DFT results

EuAgSn3 (space group I4mm) was studied in HSE06 (remark: without LO-TO splitting), where its highest Γ-point phonon frequency equals 178 cm-1.
Within PBEsol, trigonal SrZnCu2As2 (strontium zinc copper arsenide) (space group P-3m1, No. 164) (remark: without LO-TO splitting) is found to have a highest Γ-point phonon frequency of 185 cm-1.
Within PBEsol, rhombohedral Ca2BiBr (calcium bismuth bromide) (space group R-3m, No. 166) (uniaxial strain ε = -1% along [0001]) (remark: without LO-TO splitting) is found to have a highest Γ-point phonon frequency of 195 cm-1.
trigonal ordered WTiS3.5Se0.5 (space group P3m1, No. 156) (-1.5% isotropic strain within the (0001) plane) was studied in r²SCAN+D3(BJ) (remark: without LO-TO splitting), where its highest Γ-point phonon frequency equals 440 cm-1.
orthorhombic Hf2GaP (hafnium gallium phosphide) (space group Cmcm, No. 63) was studied in PBEsol (remark: without LO-TO splitting), where its highest Γ-point phonon frequency equals 412 cm-1.
trigonal BaZnOTe (space group P3m1, No. 156) was studied in r2SCAN (remark: without LO-TO splitting), where its highest Γ-point phonon frequency equals 517 cm-1.
triclinic ordered In0.5Al0.5S (space group P-1, No. 2) was studied in PBEsol (remark: without LO-TO splitting), where its highest Γ-point phonon frequency equals 494 cm-1.
Within r2SCAN, CdHg2In3Sb3Te3 (space group Cm) (remark: without LO-TO splitting) is found to have a highest Γ-point phonon frequency of 181 cm-1.
Within SOGGA, tetragonal Al2TeSe4 (space group I4/m, No. 87) (uniaxial strain ε = -3% along [110]) (remark: without LO-TO splitting) is found to have a highest Γ-point phonon frequency of 402 cm-1.
Within PBEsol, hexagonal Lu (space group P63/mmc, No. 194) (remark: without LO-TO splitting) is found to have a highest Γ-point phonon frequency of 127 cm-1.
Within PET-OMat-S (machine-learned potential), trigonal ordered Rb0.5K1.5NaAs (space group P3m1, No. 156) (uniaxial strain ε = -1% along [11-20]) (remark: without LO-TO splitting) is found to have a highest Γ-point phonon frequency of 158 cm-1.
rhombohedral ordered Mg0.2Cd0.2Zn0.6S (space group R3m, No. 160) (uniaxial strain ε = +1% along [1-100]) was studied in r2SCAN (remark: without LO-TO splitting), where its highest Γ-point phonon frequency equals 393 cm-1.